PbRh₂O₄ (P2₁/m), temperature: 300; r2SCAN meta-GGA; lattice thermal conductivity κL in the c direction at 300 K from the phonon BTE with the r2SCAN functional: 3.88 W/m-K
ZrNbMoO₆(AsO₄) (P4₂); r²SCAN+rVV10; volume: 13.2 A^3/atom
PbSn₂O₆(110) (P4₂/mnm); r2SCAN meta-GGA; E_surf: 1.17 J/m^2
ZrIBr (Pnnm); r2SCAN meta-GGA; elastic shear modulus: 14 GPa; E-modulus: 34 GPa
CoPTe (P2₁3), temperature: 600, bands: hse06, doping: 21; Boltzmann transport at a constant relaxation time (r²SCAN's bands fitted to HSE06's, with spin-orbit coupling); thermopower at 600 K for hole doping of 10²¹ cm⁻³ within the constant scattering time approximation: 112 uV/K; m*_cond (p = 10²¹ cm⁻³, T = 600 K): 0.43 m₀; complexity factor Nv*K* for p-type doping of 10²¹ carriers/cm³ at 600 K: 10.4; (S²σ)_max for hole doping (CRTA, τ = 10 fs, T = 600 K): 83.4 μW/(cm K²); p-type PF_max (best axis, 600 K, τ = 10 fs): 83.4 μW/(cm K²); ratio of the maximum p-type power factor along the best axis to the worst-axis power factor at the same carrier concentration and 600 K: 1.0
Nb₂VC₂ (C2/m); r2SCAN meta-GGA; elastic shear modulus: 139 GPa; E-modulus: 347 GPa
Ta₂Fe₃Co (P6₃/mmc); r2SCAN meta-GGA; second-highest principal plasma energy divided by the highest: 0.88; solar absorptivity of a planar surface: 38 %; luminous transmittance in daylight (10 nm film): 15 %; plasmonic quality factor −ε1/ε2 at 633 nm: 0.00; reflectance R at λ = 633 nm: 60 %; polarised reflectance contrast ΔR at 633 nm: 1 points
marcasite-type OsAs₂, temperature: 300, bands: hse06, carriers: electrons, doping: 19; AMSET without the carriers' screening of phonons (r²SCAN's bands fitted to HSE06's, with spin-orbit coupling); AMSET electron drift mobility at T = 300 K: 84 cm²/(V s); AMSET electron mobility along the second-best axis at 300 K: 95 cm²/(V s); fraction of electron scattering due to polar phonons in the pure crystal at 300 K: 97 %; electron POP scattering rate at 300 K (undoped crystal): 27.7 per ps; μe (n = 10¹⁹ cm⁻³, 300 K, AMSET): 60 cm²/(V s); σ (AMSET, ne = 10¹⁹ cm⁻³, T = 300 K): 96 S/cm
Y₂Ir₃Al (R-3m); r2SCAN meta-GGA; ΔHf: -0.98 eV atom⁻¹
Ba₂BiGaO₆ (Fm-3m); r2SCAN meta-GGA; volume: 13.9 A^3/atom
Sr₃PbO₄ (I-43m); r²SCAN, without spin-orbit coupling, over all directions; electron effective mass m*: 0.68 m₀
Ac₂Sn₂O₇ (Fd-3m); r2SCAN meta-GGA; elastic shear modulus: 77 GPa; E-modulus: 199 GPa
Cs₄Cu₂Cd₅S₈ (C2), temperature: 300; Boltzmann equation in PET-MAD, on a structure that the potential relaxed and DFT didn't; coherence fraction κC/κL at 300 K (MLIP, BTE): 39.86 %; relative weight of the four-phonon channel in the scattering of phonons that carry heat, from MLIP-based Boltzmann transport at 300 K: 20.4 %; phonon MFP at 50% of cumulative κL at 300 K from the Boltzmann transport equation with an MLIP: 5.5 nm; lattice thermal conductivity along the a axis at 300 K from the Boltzmann transport equation with a machine learning interatomic potential: 0.50 W/m-K; lattice thermal conductivity κb at 300 K from BTE calculations with an ML potential: 0.41 W/m-K; phonon thermal conductivity along the c axis at 300 K from the BTE with an ML potential: 0.37 W/m-K
Hf₂TiO₆ (P2₁/c); r2SCAN meta-GGA; density ρ: 8.38 g cm⁻³; formation energy ΔEcp relative to the most competing phases: 18 meV/atom
LiLa2Mg16 (R3m); r2SCAN meta-GGA; density ρ: 2.38 g cm⁻³; formation energy ΔEcp relative to the most competing phases: 12 meV/atom; E_coh per atom: 2.02 eV atom⁻¹; DOS(EF): 0.51 per eV per atom
Sr₂NiTaO₆ (I4/m); r²SCAN+U; volume: 12.1 A^3/atom
In(SeO₃)Cl (Pnma); DD-r²SCANH with spin-orbit coupling; difference between the lowest direct and fundamental band gaps (E_dir − Eg) in DD-r2SCANH: 0.00 eV
CaCo₄(112) (I4/mmm); r2SCAN meta-GGA; E_surf: 1.60 J/m^2
orthorhombic perovskite sodium metaantimonate; r2SCAN meta-GGA; density ρ: 5.67 g cm⁻³; formation energy ΔEcp relative to the most competing phases: 49 meV/atom; E_coh per atom: 4.17 eV atom⁻¹; vs expt.: NaSbO3 (brizziite, R-3): density 4.82 g/cm³ (specific gravity)
Ba₅Nb₅O₁₄ (P2/m); r2SCAN meta-GGA; density ρ: 6.63 g cm⁻³; formation energy ΔEcp relative to the most competing phases: 67 meV/atom; E_coh per atom: 6.38 eV atom⁻¹; DOS(EF): 0.17 per eV per atom
nitrosyl fluoroborate ((NO)(BF₄)) (P2₁2₁2₁), element: N; BSE on r²SCAN; Bethe-Salpeter exciton binding energy Eb of the first N 1s absorption peak: 8.4 eV; N K-edge XLD: 17.54 Mb
Rb2Zn5O6 (P-4m2); HSE06 hybrid DFT; calculated smallest valence-to-conduction band separation at the same k-point: 2.45 eV; density ρ: 5.14 g cm⁻³; formation energy ΔEcp relative to the most competing phases: 112 meV/atom
Sn3Ge5Si2O20 (Cmm2); HSEsol; volume: 9.5 A^3/atom
La₃Mg (P4/mmm); r2SCAN meta-GGA; total magnetic moment per atom: 0.00 Bohr magnetons per atom
LuHf₃Be₄Ge₄ (P-6m2); r2SCAN meta-GGA; intrinsic resistivity at 300 K: 15.9 uOhm cm
AlSn₂Ge₂ (I-4); r²SCAN+rVV10; bulk elastic modulus: 55 GPa
MgTaVCoIr₂Sb₃ (Pna2₁); r2SCAN meta-GGA; highest magnetic moment on any atom: 2.29 Bohr magnetons; saturation magnetisation μ_0M_s: 0.00 T; abs((N_↑ − N_↓)/(N_↑ + N_↓)) at EF: 0.00 %; energy by which FM order is favored over the best competing order: -84 meV per magnetic atom
Cs4MgBi2 (Pbca); r2SCAN meta-GGA; bulk elastic modulus: 9 GPa
Sn₄O₂IBrF₂ (Pmna); r2SCAN meta-GGA; density ρ: 5.85 g cm⁻³; E_coh per atom: 3.75 eV atom⁻¹
zinc metasilicate (ZnSiO₃) (P2₁); r2SCAN meta-GGA; ΔHf: -2.45 eV atom⁻¹; vs expt.: ZnSiO3 (phase not stated): formation enthalpy -1262 kJ/mol
ordered SnAs₀.₂₅P₀.₇₅ (R-3), temperature: 600, bands: hse06, carriers: holes, doping: 19; perturbation theory (r²SCAN); ε∞ (AMSET input): 15.0
zircon-type yttrium orthoarsenate; HSE06 hybrid DFT; calculated band gap Eg: 6.11 eV